First-principles data

Formula, Symmetry, System, Theory, Remark, Result
rhombohedral YGaSe3, No. 160, -, DFT (LDA), doubtful: it includes the strain energy of another functional's geometry, ΔEf -1.18 eV atom⁻¹
rhombohedral Ag2PbSnCl6, No. 146, -, hybrid DFT (HSE06), without LO-TO splitting, highest Γ-point phonon frequency 235 1/cm
Ta2RuNiSn2, I-42d, -, DFT (r2SCAN), -, unit-cell parameter a 6.077 Å; lattice constant c 12.11 Å; ρ_calc 11.27 g/cm³; mean NN distance 2.603 Å
orthorhombic KNbO3, No. 38, "+2.4% (001) biaxial strain, out-of-plane dimension fixed", MACE-MPA-0 (machine-learned potential), -, strain energy per atom 13.65 meV atom⁻¹; avg. in-plane stress (+ = tension) 6.263 GPa
rhombohedral GaAl2Ge, No. 160, -, DFT (PBEsol), -, average volume per atom 18.7 Å³/atom
tetragonal GaAl2PAs2, No. 119, +1% [001] uniaxial strain, DFT (PBEsol), -, average volume per atom 22.1 Å³/atom
hexagonal V2Pt3Ir3, No. 187, -, hybrid DFT (HSE06), -, D(E) averaged from about 0.2 eV below to about 0.2 eV above EF 0.630 states/eV per atom
tetragonal ordered Ga0.5Al0.5Sb, No. 122, -, r²SCAN+rVV10, -, mh* (harmonic average over directions) 0.143 m₀
monoclinic ordered Mg0.5Cd0.25Hg0.25S0.75Se0.25, No. 6, -, DFT (PBEsol), -, average volume per atom 24.6 Å³/atom
tetragonal CaWO4, No. 88, +1.5% [001] uniaxial strain, DFT (r2SCAN), -, strain energy per atom 0.996 meV atom⁻¹; uniaxial stress σ (positive in tension) 1.619 GPa
rhombohedral ordered In0.125Al0.875As0.625Sb0.375, No. 160, -, PET-OMat-S+D3(BJ) (machine-learned potential), -, C44 27.62 GPa; Poisson's ratio νH in the Hill approximation 0.281; Vickers hardness (empirical model) 4.739 GPa; longitudinal wave speed cL in a polycrystal 4.949 km s⁻¹; polycrystalline shear wave velocity 2.732 km s⁻¹; Debye temperature (elastic) 306.9 K
monoclinic CaZnAs, No. 12, -, DFT (r2SCAN), -, unit-cell parameter a 10.03 Å; cell length b 4.214 Å; lattice constant c 6.535 Å; ρ_calc 4.407 g/cm³; mean NN distance 2.678 Å; mean nearest-neighbour (NN) distance of zinc for a coordination number of 4 2.594 Å
TaTi2Mo3Al2, C2, -, DFT (r2SCAN), -, mean distance d_avg of the 14 nearest atoms from the Ti site 2.930 Å
Ag2Cu3Al2, C2/m, -, r²SCAN-L, doubtful: it includes the strain energy of another functional's geometry, ΔEf -0.08 eV atom⁻¹
monoclinic GaBrI2, No. 8, -, r²SCAN+D3(BJ), without LO-TO splitting, highest Γ-point phonon frequency 299 1/cm
rhombohedral ordered ZnS0.6Se0.2Te0.2, No. 160, +3% (10-10) biaxial strain, hybrid DFT (HSE06), -, computed band gap 0.74 eV
wurtzite BAs, P63mc, "-4.5% uniaxial strain along [0001], other dimensions held", CHGNet 0.3.0 (machine-learned potential), -, strain energy per atom 23.17 meV atom⁻¹; uniaxial stress σ (positive in tension) -11.15 GPa
trigonal ordered Cs0.5K0.5Se0.5S0.5, No. 156, -, DFT (PBEsol), -, bulk modulus B0 16 GPa
monoclinic BaBi2O4, No. 12, -1.2% (100) biaxial strain, RS-DDH, -, computed band gap 4.25 eV
rhombohedral Ga2Al2P3N, No. 160, -, SCAN, doubtful: it includes the strain energy of another functional's geometry, ΔEf -0.53 eV atom⁻¹
rhombohedral ordered AlP0.25As0.25Sb0.5, No. 160, [1-100]–[11-20] shear strain: +1.2%, r²SCAN+rVV10, -, computed band gap 0.74 eV
trigonal CaMn2P2, No. 164, -0.75% [0001] uniaxial strain, hybrid DFT (HSE06), doubtful, average volume per atom 21.0 Å³/atom
orthorhombic Ga3PN2, No. 36, -, DFT (PBEsol), -, average volume per atom 13.8 Å³/atom
monoclinic ordered MgTe0.75S0.25, No. 8, -, hybrid DFT (HSE06), -, unit-cell parameter a 16.30 Å; cell length b 4.440 Å; lattice constant c 7.670 Å; ρ_calc 3.472 g/cm³; mean NN distance 2.629 Å; lattice parameter β (conventional cell) 118.1 °
triclinic NaLa2TaS2O4, No. 1, -, DFT (PBEsol), -, bulk modulus B0 65 GPa
tetragonal CoPdPt2Ni4Ge2Si2, No. 107, -, r²SCAN+rVV10, -, D(E) averaged from about 0.4 eV below to about 0.4 eV above EF 0.378 states/eV per atom
PdIn2, Fm-3m, -, DFT (LDA), without LO-TO splitting, highest Γ-point phonon frequency 163 1/cm
rhombohedral Y2ZnPt3, No. 166, in the unit cell of Y2ZnNi3, DFT (r2SCAN), -, D(E) averaged from about 0.2 eV below to about 0.2 eV above EF 0.461 states/eV per atom
Zr2AgAl3, R-3m, -, PET-OMat-S (machine-learned potential), -, lowest ω_opt(Γ) (< 0 if imaginary) 110.7 1/cm
orthorhombic ordered Al0.25Sc0.25In0.5N, No. 65, -, hybrid DFT (HSE06), -, computed band gap 2.22 eV
tetragonal Cd2MgS2Te, No. 119, -, DFT (PBEsol), -, lowest ω_opt(Γ) (< 0 if imaginary) 41.90 1/cm
PtAl7, C2/m, -, hybrid DFT (HSE06), -, computed band gap 0.00 eV